First-principles data

r²SCAN+U shifted to the HSE06 gap run on CaTi2O4-type Cr2MgO4 finished: threshold energy for direct absorption of 1 per micrometer = 4.53 eV, calculated absorption onset relative to the band gap = 0.11 eV, threshold energy for direct absorption of 10 per micrometer = 4.97 eV, direct absorption coefficient at 589 nm = 0.00 per μm, ideal solar conversion efficiency of a 0.5 micron thick PV cell without phonon-assisted absorption = 0.0 %
r²SCAN shifted to the HSE06 gap run on P2Se2O9 (Cc) finished: threshold energy for direct absorption of 1 per micrometer = 4.54 eV, calculated absorption onset relative to the band gap = 0.14 eV, threshold energy for direct absorption of 10 per micrometer = 4.78 eV, direct absorption coefficient at 589 nm = 0.00 per μm, ideal solar conversion efficiency of a 0.5 micron thick PV cell without phonon-assisted absorption = 0.0 %